First-principles data

According to GGA-PBE, CoCuAl2 [R3m, #160] has a DOS near E_F (about ±0.2 eV) of 0.750 states/eV per atom, an electron spin polarization in an energy window around E_F of -46.35 %, an intraband plasma frequency ω_p (isotropic average) of 5.469 eV, an in-plane Drude plasma frequency of 5.435 eV, an ω_p ∥ c of 5.536 eV and a bulk resistivity × MFP, directional mean of 9.413 10⁻¹⁶ Ω m².